Simulation summary

## CsCl-type RuSi
GGA-PBE results
cell volume per atom: 12.7 Å³/atom

## ZnYCsTe₃ in Cmcm
GGA-PBE results
calculated E_g (direct): 1.42 eV

## GaZnCsTe₃ in C222₁
r²SCAN results
heat of formation: -0.72 eV per atom

## Tl2Cd2Te3 in Pnnm
r²SCAN results
cell volume per atom: 34.6 Å³/atom

## TcUK₂O₆ in Fm3̄m
r²SCAN+U results
heat of formation: -2.52 eV per atom

## Cr3PtN in Pm-3m
GGA-PBE results
magnetization M: 0.22 Bohr magnetons per atom

## Ru₂SrGeSi in Fdd2
r²SCAN results
magnetization M: 0.00 Bohr magnetons per atom

## Ta₃SI₆Br in P3m1
r²SCAN+rVV10 results
cell volume per atom: 30.0 Å³/atom

## Mn₄GeS₈ in F222
r²SCAN results
cell volume per atom: 20.2 Å³/atom

## 3R-NbS₂
r²SCAN results
remark: the magnetic order is undecided
magnetization M: 0.28 Bohr magnetons per atom

## V₂CsNSe₂ in P4/mmm
r²SCAN+rVV10 results
cell volume per atom: 20.6 Å³/atom

## CsNiI3 in P63/mmc
GGA-PBE results
ρ: 4.82 g/cm³
ΔE vs. competing phases: 18 meV per atom
cohesive energy: 2.57 eV per atom

## Cu₃LaO₄ in Pm3̄n
r²SCAN results
cell volume per atom: 11.9 Å³/atom

## IrPt₂CoO₆ in Imma
r²SCAN+U results
ρ: 11.01 g/cm³
DOS at the Fermi level: 0.171 per eV per atom

## Au₂CdSe₂ in C222
r²SCAN+rVV10 results
magnetization M: 0.00 Bohr magnetons per atom

## Mo₂VN₂ in I4/mmm
GGA-PBE results
bulk modulus K: 301 GPa

## TiSiB in Pnma
r²SCAN results
ρ: 4.47 g/cm³
ΔE vs. competing phases: 403 meV per atom
cohesive energy: 5.61 eV per atom
DOS at the Fermi level: 0.44 per eV per atom

## RuK₂S₂ in Immm
r²SCAN+rVV10 results
highest magnetic moment on any atom: 1.29 μB
saturation magnetization: 0.00 T
E(lowest non-FM order) − E(FM): -104.8 meV per magnetic atom

## AuBa₂AsF₂ in P6₃/mmc
HSE results
calculated band gap E_g: 0.08 eV

## CuAcS₂ in Pnma, gap: HSE06, wavelength: 589, thickness: 500
r²SCAN results
calculated Kane energy parameter of the lowest vertical band-to-band transition: 0.18 eV

## MnClF in Pmn2₁
r²SCAN+U+rVV10 results
highest magnetic moment on any atom: 4.25 μB
saturation magnetization: 0.00 T
E(lowest non-FM order) − E(FM): -17 meV per magnetic atom

## FeRbF₄ in P4/mmm
r²SCAN results
bulk modulus K: 56 GPa

## ZnS₂O₇ in P1̄
GGA-PBE results
ρ: 2.82 g/cm³
ΔE vs. competing phases: -27 meV per atom
cohesive energy: 4.20 eV per atom

## VHf₂N₃ in Immm
r²SCAN results
magnetization M: 0.36 Bohr magnetons per atom